Calculated properties

amorphous InGaZnO4, O atom (bonded to 1 In, 1 Ga and 1 Zn; 2.79 Å from the defect) at interstitial H (charge -1; as a hydroxyl; nearest metals Ga at 2.5 Å, Ga at 2.5 Å, Zn at 2.6 Å, Zn at 3.0 Å and In at 3.3 Å); HSE06 on r²SCAN geometries (remark: such values missed their lab check; a learned potential made the glass; it may ionize in a larger cell; metals trap two of the electrons, and in HSE06 such forms are almost never as stable as charge +1; includes a lasting rearrangement of the glass); ¹⁷O quadrupole coupling C_Q (eQV_zz/h): 5.05 MHz
a shorted capacitor of tetragonal (P4mm) BaTiO3 (001) between RuO2-ended SrRuO3(001) electrodes, 17 cation planes thick, ending in BaO, cubic perovskite SrRuO3 strained to fit the film, abrupt single-domain model, with La in place of all the outermost cations at its top interface, polarized away from the top interface, reached by spontaneous reversal from the opposite polarity; LDA on r²SCAN+rVV10 geometries (remark: not checked against measurements; sensitive to spin; a band edge is near the Fermi level in r2SCAN+rVV10, so carriers may spill into the film); electric field across the film thickness (negative when opposing the polarisation): -0.7 MV/cm
CO$_2$ adsorbate on Si–CH$_3$-functionalized α-cristobalite SiO$_2$(101) (Si–CH$_3$: 4.9 nm⁻²), coverage 0.61 per nm², reacted: C2H3O2 (with CH3 from the surface, on Si); RPBE-D3//r²SCAN+rVV10 (remark: not checked against measurements; other products may be lower); energy of reactive adsorption from the gas phase, negative for exothermic adsorption: -0.50 eV
the gas-phase dissociative ionization e⁻ + Mo(OH)3 → Mo(OH)2 + OH⁺ + 2 e⁻; r²SCAN-D4//ωB97X-D3(BJ) (remark: not checked against measurements); thermodynamic threshold energy at 0 K: 17.39 eV
Au(111) + 7.7 F nm⁻² (terrace), etch step *AuF + *F → AuF2(g) (the Au is an adatom, and takes F from the terrace), 1.16 nm² cell; r²SCAN+rVV10 (remark: not checked against measurements; the initial surface has a lower form; the open-shell product is less sure); reaction energy with the separated products as the final state: 1.07 eV
alpha-quartz GeO$_2$, Ge vacancy, in its lowest form at each charge; HSE06 (remark: depends on the cell's size; not checked against measurements); pressure coefficient of the (0/-2) transition level relative to the valence band maximum: -88 meV/GPa; pressure coefficient of the depth of the (0/-2) charge transition level below the conduction band edge: 144 meV/GPa
perovskite SrTiO$_3$:Ga,Nb (1 Ga_Ti + 1 Nb_Ti per 4 f.u.), lowest arrangement found, stress-free, space group P4, pseudocubic axes a ≤ b ≤ c; r²SCAN+rVV10 (remark: this method missed its lab check; functionals disagree on whether it's polar; the cell is polar, so this may be a frozen ferroelectric's response; omits the quantum motion that keeps real SrTiO3 non-polar); a-axis soft-mode frequency: 65 cm^-1; b-axis soft-mode frequency: 65 cm^-1; ω$_{soft}$ (E ∥ c): 101 cm^-1; Δε$_{soft}$/ε$_{ion}$ along a: 0.12; soft-mode fraction of the ionic dielectric constant along b: 0.12; relative weight of the soft mode in the phonon part of the permittivity (E ∥ c): 0.82
gas-phase formation of SiH(OCH$_3$)$_3$ and CH$_3$OSiH$_2$SiH$_3$ from Si(OCH$_3$)$_4$ and Si$_2$H$_6$ via ligand exchange; PW6B95-D3(BJ)//ωB97X-D3(BJ) (remark: not checked against measurements); heat of reaction ΔH at 298 K: 41.4 kJ mol⁻¹
AlN in the wurtzite structure, (0001) film at +1% biaxial strain, uniform polarization reversal through the layered hexagonal structure; RPA@r²SCAN on r²SCAN+rVV10 geometries (remark: not checked against measurements); polarisation switching barrier: 359.3 meV per formula unit
Pt in Fm$\bar{3}$m, Sn substituting for Pt at an intrinsic stacking fault (ISF) on (111); RPBE on r²SCAN geometries (remark: not checked against measurements); segregation energy at the site closest to the fault plane (negative = bound): -0.136 eV
Rh$_5$B$_4$ in P6$_3$/mmc; RPBE//rev-vdW-DF2 (remark: not checked against measurements; has imaginary modes); formation enthalpy at 298 K including harmonic vibrational contributions: -0.392 eV per atom
substrate-free HfO$_2$ film with a thickness of 4 cation layers, cut parallel to the (001) plane of the polar Pca21 crystal, polar axis c, with 1 × (F⁻ added on the positive face and O replaced by F on the negative face) per 26 Å² cell; r²SCAN+rVV10 (remark: not checked against measurements); average nearest-neighbour bond length in cation plane 1 starting from the polarisation's positive face: 2.058 Å; average nearest-neighbour bond length in cation plane 2 starting from the polarisation's positive face: 2.138 Å; average nearest-neighbour bond length in cation plane 3 starting from the polarisation's positive face: 2.132 Å; average nearest-neighbour bond length in cation plane 4 starting from the polarisation's positive face: 2.086 Å
Pca2₁ ZrO$_2$ with 6.25% Sc on cation sites, compensated by vacancies on 1.56% of O sites, (001) film at 0% biaxial strain, one quasi-random Zr30Sc2O63 cell, single domain, axis 1 the long one and 3 along the polarization as counted from fluorite; LDA (remark: not checked against measurements); e33 piezoelectric coefficient: -1.57 C m⁻²; e31 piezoelectric coefficient: -0.88 C m⁻²; e32 piezoelectric coefficient: -1.57 C m⁻²; e15 piezoelectric coefficient: -0.13 C m⁻²; e24 piezoelectric coefficient: 0.77 C m⁻²
a-InGaO (In:Ga = 3:1), Ga atom (bonded to 4 O; 3.78 Å from the defect) at interstitial H (charge -1; as a hydroxyl; nearest metals In at 2.6 Å, In at 2.6 Å, In at 2.6 Å, In at 2.8 Å and In at 3.1 Å); LAK on r²SCAN geometries (remark: such values missed their lab check; a learned potential made the glass; it may ionize in a larger cell; metals trap two of the electrons, and in HSE06 such forms are almost never as stable as charge +1; includes a lasting rearrangement of the glass); ⁷¹Ga quadrupole coupling C_Q (eQV_zz/h): -20.3 MHz
a 6-atom Ti cluster on Mo(110), lowest flat-lying form; r²SCAN+rVV10; closest Ti···Ti contact within the cluster: 2.76 Å; d$_{min}$ to surface Mo: 2.54 Å; Bader net charge on the supported cluster (positive = electron-deficient): 3.67 e; cluster-projected net spin moment, Hirshfeld scheme: 0.9 Bohr magnetons; metal–support adhesion energy of the whole cluster, with the free cluster held in its adsorbed shape (positive if bound): 21.57 eV
a Si vacancy near the interface of SiO2 on Si(001) (model 3), 4.8 Å into the Si from interface 2, at a site bonded to 4 Si; HSE06 (remark: one site in one model; the defect moves or rebonds away from this site; this method missed its lab check); a$_{iso}$ (29Si, atom with the most spin, q = -1): -322.5 MHz
Si$_4$O$_5$N$_2$ in non-crystalline form, one Ar atom, at one cell's bottleneck, in a ring of 6 Si, 3 N and 3 O atoms, centred 2.01 Å from the nearest atom of the undisturbed glass, closest contact Ar to O 2.62 Å; r²SCAN+rVV10 (remark: a learned potential made the glass); length of the jump through the saddle point: 6.0 Å; greatest start-to-end displacement of an atom of the glass matrix in the activated hop: 0.5 Å; saddle-point energy of that single hop relative to its higher-energy endpoint (lower-precision settings): 0.95 eV; single-jump E$_a$ from the more stable side (coarser settings): 1.43 eV
the reaction Ru(cymene)(chd)* + O* → Ru(chd)* + cyclo[C(CH(CH3)2)CH(O)CHC(CH3)CHCH]* on Ru(0001), chd: 1,3-cyclohexadiene, cymene: p-cymene; r²SCAN+rVV10//rev-vdW-DF2 (remark: the same calculation in rev-vdW-DF2 missed its lab check; only an estimate, as no saddle converged); barrier height from the separately adsorbed reactants: 1.66 eV
interstitial oxygen just below the silicon-terminated (10$\bar{1}$2) surface of TaSi$_2$, 1.0 O atoms/nm², most stable site up to 2.15 Å deep; rev-vdW-DF2; vertical position of O above the clean surface's outermost atoms: -2.17 Å; O–Si nearest-neighbour distance: 1.71 Å; O–Ta nearest-neighbour distance: 2.12 Å; net Bader charge of O: -1.41 e
the aqueous cleavage of the Si-O bond of Si(OH)2F-OSiH3 (a cluster model of SiO2) by OH⁻, 3 further explicit waters, etchant at 1 mol/L, associative path; DLPNO-CCSD(T)/CBS//B3LYP-D4 plus ωB97M-V/SMD solvation (remark: this method missed its lab check); Gibbs free energy barrier at 25 °C (largest rise from the reactants or any preceding minimum): 58.8 kJ mol⁻¹; log10 of the per-bond transition state theory rate in s⁻¹ at 25 °C in 1 M etchant: 2.5
dissociative electron attachment to gas-phase SnClBr$_3$ yielding Br⁻ and SnClBr$_2$; B2GP-PLYP-D3(BJ)//ωB97X-D3(BJ) (remark: not checked against measurements); thermodynamic threshold energy at 0 K: -0.28 eV
SiHCH3 adsorbed on Si-terminated tetragonal MoSi2(112); rev-vdW-DF2; shortest bond from adsorbate Si to surface Si: 2.28 Å; minimum bond length from adsorbed-species silicon to surface molybdenum: 2.62 Å; d(C–H) in the adsorbate: 1.10 Å; d(C–Si) in the adsorbate: 1.89 Å; d(Si–H) in the adsorbate: 1.50 Å
CaSi in Cmcm, Si vacancy; r²SCAN + transition-state theory with r²SCAN vibrations (remark: this method missed its lab check on diffusion in compounds; a lower path may exist; uses lower magnetic states in which it wasn't relaxed); log10 D$_d$ ∥ a (defect diffusivity in cm²/s, T = 300 °C): -30.7
Si, defect pair of Sb at a substitutional site and Te at a substitutional site, charge +1, atom: Si with 3 Si at 2.34 to 2.36 Å and 1 Te at 2.55 Å, 2.5 Å from the defect; PBEsol ΔSCF on r²SCAN geometries (remark: such values missed their lab check; one k-point can split like atoms by about 0.3 eV; the frozen core may make Si's shifts 10 to 20% too large); Si 2p core-level shift relative to the perfect crystal: 0.65 eV
the gas-phase reaction IrCp(C4H6) → Ir(C4H6) + Cp, C4H6: butadiene; a collision-limit estimate on ωB97M(2)//PBE0-D3(BJ) (remark: not checked against measurements); log10 of the upper limit to the high-pressure-limit rate constant (s⁻¹) at 200 °C: -41.0; log10 of the upper limit to the high-pressure-limit rate constant (s⁻¹) at 300 °C: -30.2; log10 of the upper limit to the high-pressure-limit rate constant (s⁻¹) at 400 °C: -22.6
otherwise hydrogen-terminated silicon (001)-(2×1) with one antimony atom just below the adsorption site, reaction Ge2H6(g) → GeH3* + GeH3* (dissociative adsorption) at the two atoms of one dimer (bare Si and bare Si), 2.36 nm² cell; rev-vdW-DF2//r²SCAN+rVV10 (remark: r2SCAN+rVV10 missed its lab check on barriers); activation energy with respect to the adsorbed reactant: 0.57 eV; apparent barrier referenced to separated reactants: 0.15 eV; E$_a$,rev: 1.78 eV; effective energy barrier (largest climb from any state to any later state on the path): 0.57 eV
BF$_3$ on bare θ-phase TaN(0001) terminating in Ta, coverage 1.12 per nm², intact; vdW-DF2 (remark: the surface is metastable, as it has a lower form); min. d(B–Ta), adsorbate B to surface Ta: 2.58 Å
cyclo[C(O)CCHCHCH]_ad → CHCHCHCCO_ad on the (111) surface of Cu; RPBE//rev-vdW-DF2 (remark: not checked against measurements); reaction energy with each species adsorbed separately: 0.33 eV
ZnSe, defect pair of a N substitutional on Se and H at an interstitial site, charge 0, C3v symmetry, atom: the defect's H, with 1 N as neighbours; r²SCAN; highest single-atom vibrational wavenumber with all other atoms frozen: 3244 cm^-1; Einstein wavenumber along the intermediate principal axis (all other atoms fixed): 790 cm^-1; Einstein-oscillator wavenumber ν̃_E for one atom vibrating along its axis of smallest force constant in an otherwise rigid lattice: 789 cm^-1
Co in Fm$\bar{3}$m, F at an interstitial site, ferromagnetic, under 1 bar each of HF and H2, if no compound forms; r²SCAN on rescaled RPBE geometries (remark: not checked against measurements; this functional tends to overestimate metals' moments); log10 of the fluorine solubility (atoms per host atom) at 100 °C: -53.2; log10 of the fluorine solubility (atoms per host atom) at 400 °C: -31.5; log10 of the fluorine solubility (atoms per host atom) at 800 °C: -21.4
reaction [TiO(HPO$_4$)(H$_2$O)$_4$] + H$_3$PO$_4$ ⇌ [TiO(H$_2$PO$_4$)$_2$(H$_2$O)$_3$] + H$_2$O in aqueous solution, ligand, in any protonation state: phosphate; r²SCAN-D4/SMD//B3LYP-D4 with no outer waters (remark: not checked against measurements, and ωB97M-V/SMD's mean absolute error on binding constants is 8.1 log units); log K at 25 °C: 9.2
H interstitial near the Ge(001) interface with GeO$_2$, 6.3 Å into the Ge from interface 1, bonded to 2 Ge at charge +1, bonded to 1 Ge at charge -1; TASK (remark: one site in one model; shallow levels aren't counted; its depth differs with its charge); stable charge state at the Ge VBM: 1 e; most stable charge state for a Fermi level at the Ge conduction-band edge: -1 e